Computed values

At the HSE06 level, Cu2NiW (space group P4mm) shows a volume of 12.5 Å³/atom. According to PBEsol, rock-salt MgSe (under uniaxial strain of -2.25% in the [111] direction) has a lowest optical phonon at the zone centre (negative if imaginary) of 195.8 cm⁻¹, a mean lattice thermal conductivity at 300 K of 11.54 W/(m K), a lattice thermal conductivity across the c axis at 300 K of 11.22 W/(m K), a lattice thermal conductivity along the c axis at 300 K of 12.18 W/(m K) and a mean lattice thermal conductivity at 300 K with a single isotope of each element of 11.91 W/(m K). According to r2SCAN, YAlGa (space group P-6m2) (on the lattice of YAlSi) has a resistivity from phonons at 300 K (in the basal plane) of 15.26 μΩ cm, a resistivity from phonons at 300 K (along c) of 31.21 μΩ cm, an electron-phonon coupling constant λ of 0.357 and an electrons' mean free path at 300 K of 8.481 nm. According to HSE06, AgCuIn2Te4 (space group I-4) (P = 4 GPa) has a computed band gap of 1.19 eV. At the LDA (VWN) level, La2Rh (space group R-3m) shows a density of states within about 0.2 eV of the Fermi level of 1.119 states/eV per atom and a mean Fermi velocity of 3.242 10⁵ m/s. At the r2SCAN level, Cu2MgSnSSe3 (space group Cm) shows a mean electron effective mass of 0.08 m_e. According to AM05, LiO6RuY2 (space group P21/c) (remark: not the ground state) has a computed band gap of 0.17 eV. At the LAK level, InNTi2 (space group R3m) (lattice fixed to that of Hf2InN) shows a density of states within about 0.2 eV of the Fermi level of 0.603 states/eV per atom and a mean Fermi velocity of 2.903 10⁵ m/s. According to LDA, BaBr6Ir (space group R-3m) has a density of states within about 0.2 eV of the Fermi level of 0.717 states/eV per atom, a shear modulus (Hill average) of 19.02 GPa, a Young's modulus (Hill average) of 50.38 GPa, an elastic constant C11 of 62.10 GPa, an elastic constant C12 of 33.96 GPa and an elastic constant C13 of 38.43 GPa. According to HSE06, AlAsHNa (space group P63mc) (lattice fixed to that of NaAlPH) (remark: without LO-TO splitting) has a highest zone-center phonon frequency of 1697 cm-1. At the PBEsol level, Sr2BaAl (space group P4mm) shows a lowest optical phonon at the zone centre (negative if imaginary) of 52.29 cm⁻¹. According to r2SCAN, I2OSr2 (space group Ibam) (ε_biax = +2% in the (100) plane) has a lowest optical phonon at the zone centre (negative if imaginary) of 44.93 cm⁻¹, a mean electronic relative permittivity of 3.647 and a long-wavelength refractive index (mean over directions) of 1.910.